Compound	Space group	System	Method	Remark	Result
monoclinic Ba5CuC2O2	P2/m, monoclinic	-	r2SCAN meta-GGA	the magnetic order is undecided	net spin moment 0.11 μB/atom
monoclinic BiAsS3	P2_1/c, monoclinic	-	r2SCAN+rVV10	-	atomic volume 25.2 Å^3/atom
hexagonal In2Te3	P6_122, hexagonal	-	r2SCANh	-	net spin moment 0.00 μB/atom
tetragonal LaYGa2O6	I-4, tetragonal	-	r2SCAN meta-GGA	-	atomic volume 13.0 Å^3/atom
orthorhombic CeMnO3	Pnma, orthorhombic	-	r2SCAN+U	-	energy of the lowest non-altermagnetic order relative to the lowest altermagnetic order -34.6 meV per magnetic atom
Tm2S3	P-62m	-	r2SCAN meta-GGA	4f moments left out	net spin moment 0.00 μB/atom
tetragonal CaYCo2C2	P-4m2, tetragonal	-	r2SCAN meta-GGA	-	atomic volume 15.7 Å^3/atom
rhombohedral Sm2Cr2Co15	R-3m, rhombohedral	-	r2SCAN meta-GGA	-	D_calc 8.76 g cm⁻³; decomposition energy ΔEd (compound minus competing phases) 71 meV/atom; total DOS at the Fermi energy 0.85 per eV per atom
orthorhombic MnTiTe2	Pnma, orthorhombic	-	r2SCAN+rVV10	-	formation energy from the elements -0.67 eV per atom
tetragonal Hf3Ti2Co2Pd13	P4/mmm, tetragonal	-	DFT (PBEsol)	the magnetic order is undecided	largest site-resolved magnetic moment 0.93 Bohr magnetons; volume magnetization μ0M 0.00 T; absolute value of the spin polarization at EF 0.00 %; energy of the lowest non-ferromagnetic order relative to the ferromagnetic state -1 meV per magnetic atom
monoclinic AuAl5Si4	Pm, monoclinic	-	r2SCAN meta-GGA	-	net spin moment 0.00 μB/atom
NiAs-type CrTe	-	(10-12) surface	r2SCAN meta-GGA	-	specific surface energy 0.46 J m⁻²